DFT results

According to r²SCAN+rVV10, RbAgCuBr6 in Cm has an energy above hull of 43 meV/atom, a cohesive energy of 2.57 eV/atom and a density of 4.65 g/cm³.

At the r²SCAN shifted to the HSE06 gap level, Zn2NBr in Pna21 shows an onset of direct absorption at 1 per μm of 3.51 eV, a calculated onset above band gap of 0.13 eV, an onset of direct absorption at 10 per μm of 4.59 eV, a direct absorption at 589 nm of 0.00 per μm and an efficiency of an ideal solar cell 0.5 μm thick by direct absorption of 1.2 %.

According to hybrid DFT (HSE06), SrPbAc2O6 in R3 has a calculated band gap of 3.45 eV.

According to DFT (r2SCAN), Ti4WCo5 in P4/mmm has a unscreened plasma energy of free electrons of 3.67 eV, a least unscreened plasma energy over polarisations of 2.77 eV, a lowest plasmon of 16.38 eV, a sunlight absorbed by an opaque piece of 48 %, a daylight through a 10 nm film of 20 % and a width of hyperbolic range of 0.00 eV.

At the DFT (r2SCAN) level, VPt6Sn in P4/mmm shows a calculated band gap of 0.00 eV.

According to DFT (r2SCAN), Ti4PdAl in P4/mmm has a field gradient Vzz (Pd) of -9.58 ×10²¹ V/m², a field gradient's asymmetry (Pd) of 0.00, a quadrupole coupling size (Pd) of 153 MHz, a highest NQR line (Pd) of 45.9 MHz, a field gradient Vzz (Al) of -0.71 ×10²¹ V/m² and a field gradient's asymmetry (Al) of 0.00.

At the r²SCAN+rVV10 level, NiAsTe4 in P2/m shows a permittivity at 633 nm (ε1) of 1.4 and a permittivity at 633 nm (ε2) of 19.

According to r²SCAN+U shifted to the HSE06 gap, Sr4LaMn5O15 in C2/m has a refractive index at long wavelengths of 4.09, an electronic permittivity of 16.7, a birefringence at long wavelengths of 3.346, a birefringence at 589 nm of 2.986, an onset of direct absorption at 1 per μm of 0.98 eV and a calculated onset above band gap of 0.19 eV.

At the DFT (r2SCAN) level, Nb2BeB in Amm2 shows a mean Bader basin volume (Nb) of 14.7 Å³, a mean Bader basin volume (Be) of 5.3 Å³ and a mean Bader basin volume (B) of 14.3 Å³.

According to r²SCAN+rVV10 shifted to the HSE06 gap, C3H5N7O5 in P21 has a refractive index at 589 nm (at 20° from a) of 1.65, a refractive index at 589 nm (along b) of 1.79 and a refractive index at 589 nm (at 14° from c) of 1.88.

At the DFT (r2SCAN) level, Rb3TiF7 in P4/mbm shows an electrons per atom (filled shells, Rb 4p) of 6.0, a band centre from the valence band top (filled shells, Rb 4p) of -7.98 eV, an electrons per atom (filled shells, Ti 3d) of 1.8, a band centre from the valence band top (filled shells, Ti 3d) of -4.24 eV, an electrons per atom (filled shells, F 2p) of 5.6 and a band centre from the valence band top (filled shells, F 2p) of -2.77 eV.

According to DFT (r2SCAN), Ba6Ag5Bi in Immm has a volume of 35.3 Å³ per atom.